When Fe on Si's site in amorphous Na2Si2O5 is calculated with HSE06 hybrid DFT (remark: this method missed its lab check; a learned potential made the glass; HSE06 spreads holes too much in silica; only 3 of 6 sites gave a value; often inside a band), the site-to-site standard deviation of the vertical transition level (0 → +1) relative to the valence band maximum is 0.16 eV.